Calculated properties

When an O atom (bonded to 1 In and 3 Zn; 3.61 Å from the defect) at interstitial H (charge -1; as a hydroxyl; nearest metals Ga at 2.4 Å, Zn at 2.5 Å, Ga at 3.1 Å, Ga at 3.6 Å and Zn at 3.6 Å) in low-density amorphous structure of InGaZnO₄ at 5.24 grams per cubic centimetre is calculated with DFT (r2SCAN) (remark: not checked against measurements; a learned potential made the glass; it may ionize in a larger cell; metals trap two of the electrons, and in HSE06 such forms are almost never as stable as charge +1; includes a lasting rearrangement of the glass; without the cell's charged background, about 0.2 eV higher per unit of positive charge; with the core hole its sign may differ), the initial-state O 1s binding-energy shift (relative to its element's mean in the defect-free film) is 0.27 eV and the initial-state O 1s binding-energy shift (relative to the same atom without the defect) is 0.04 eV.